## ordered GeS0.25Se0.75 (Pm, No. 6), (001) in-plane biaxial strain of +2.4%
rev-vdW-DF2 results
distance from Se to its farthest first-shell neighbor: 2.625 Å
lattice strain Δd/d_0 of the (001) planes: -0.958 %

## ordered CdSe0.5S0.25Te0.25 (Pmm2, No. 25), -1.5% uniaxial strain parallel to [100]
r²SCAN results
distance from Se to its farthest first-shell neighbor: 2.673 Å
⟨ε_⊥⟩: 0.531 %

## Tl3AsSe2S (Cm, No. 8), at p = 2 GPa
GGA-PBEsol results
distance from Se to its farthest first-shell neighbor: 2.420 Å
volumetric change: -6.408 %

## Cu2SeSO8 (Amm2, No. 38), (001) in-plane biaxial strain of -2%
GGA-PBEsol results
distance from Se to its farthest first-shell neighbor: 1.694 Å
lattice strain Δd/d_0 of the (001) planes: 1.766 %

## Sb2Se3 (Pnma, No. 62), -1% uniaxial strain parallel to [001]
PBE+D3(BJ) results
distance from Se to its farthest first-shell neighbor: 2.788 Å
⟨ε_⊥⟩: 0.317 %

## PtSSe (C2/m, No. 12), (001) in-plane biaxial strain of -0.8%
PBE+D3(BJ) results
distance from Se to its farthest first-shell neighbor: 2.516 Å
lattice strain Δd/d_0 of the (001) planes: 0.060 %

## ordered In0.5Ga0.5Te0.5Se0.5 (P2/m, No. 10), at p = 1 GPa
r²SCAN results
distance from Se to its farthest first-shell neighbor: 3.113 Å
volumetric change: -2.208 %

## ordered Cd0.6Zn0.4S0.6Se0.4 (Cm, No. 8), +2.25% uniaxial strain parallel to [001]
r²SCAN results
distance from Se to its farthest first-shell neighbor: 2.677 Å
⟨ε_⊥⟩: -0.649 %

## ordered GeS0.25Se0.25Te0.5 (C2/m, No. 12), at p = 1 GPa
LDA results
distance from Se to its farthest first-shell neighbor: 2.761 Å
volumetric change: -1.504 %

## Hg3ZnCdSeTe4 (Cm), +0.8% biaxial strain in the (010) plane
GGA-PBE results
distance from Se to its farthest first-shell neighbor: 2.751 Å
lattice strain Δd/d_0 of the (010) planes: -0.647 %

## ordered MnGeSe1.5Te0.5 (Pm, No. 6), -1.6% uniaxial strain parallel to [100]
rev-vdW-DF2 results
distance from Se to its farthest first-shell neighbor: 3.036 Å
⟨ε_⊥⟩: 0.401 %

## Sc2ZrAs2Se2 (Pmmm, No. 47), (010) in-plane biaxial strain of +3%
GGA-PBEsol results
distance from Se to its farthest first-shell neighbor: 2.763 Å
lattice strain Δd/d_0 of the (010) planes: -0.755 %

## Pb4S2SeTe (Cmmm), +2% uniaxial strain along [010]
GGA-PBEsol results
distance from Se to its farthest first-shell neighbor: 3.057 Å
⟨ε_⊥⟩: -0.137 %

## CsAuSe (Cmcm, No. 63), (001) in-plane biaxial strain of +1.5%
GGA-PBEsol results
distance from Se to its farthest first-shell neighbor: 2.423 Å
lattice strain Δd/d_0 of the (001) planes: -1.079 %

## orthorhombic SnSe (Pnma, No. 62), +2.25% uniaxial strain parallel to [010]
rev-vdW-DF2 results
distance from Se to its farthest first-shell neighbor: 2.854 Å
⟨ε_⊥⟩: -0.860 %

## Ge3SeTe2 (C2/m, No. 12), at p = 2 GPa
r²SCAN results
distance from Se to its farthest first-shell neighbor: 2.835 Å
volumetric change: -3.310 %

## Li2H6SeSO10 (P1, No. 1), (010) in-plane biaxial strain of -0.8%
GGA-PBEsol results
distance from Se to its farthest first-shell neighbor: 1.730 Å
lattice strain Δd/d_0 of the (010) planes: 0.320 %

## Ga6Se7 (P21/m, No. 11), at p = 2 GPa
GGA-PBEsol results
distance from Se to its farthest first-shell neighbor: 2.710 Å
volumetric change: -3.693 %

## ordered Ge0.75Sn0.25Se0.875Te0.125 (Pm, No. 6), (001) in-plane biaxial strain of +3%
r²SCAN results
remark: doubtful
distance from Se to its farthest first-shell neighbor: 3.211 Å

## ordered CdS0.8Se0.2 (Imm2, No. 44), +1.2% uniaxial strain parallel to [001]
GGA-PBEsol results
distance from Se to its farthest first-shell neighbor: 2.629 Å
⟨ε_⊥⟩: -0.507 %

## ordered WS1.5Se0.5 (Pmm2, No. 25), +1% uniaxial strain parallel to [001]
PBE+D3(BJ) results
distance from Se to its farthest first-shell neighbor: 2.536 Å
⟨ε_⊥⟩: -0.169 %

## ordered In0.5Al0.5S0.75Se0.25 (Pm, No. 6), (010) in-plane biaxial strain of -1.5%
GGA-PBEsol results
distance from Se to its farthest first-shell neighbor: 2.678 Å
lattice strain Δd/d_0 of the (010) planes: 0.720 %

## Sn2Ge2SSe3 (Pm), at 3 GPa
rev-vdW-DF2 results
distance from Se to its farthest first-shell neighbor: 2.805 Å
volumetric change: -7.424 %

## ordered Cd0.25Zn0.75Se0.75Te0.25 (Pmm2, No. 25)
GGA-PBE results
distance from Se to its farthest first-shell neighbor: 2.673 Å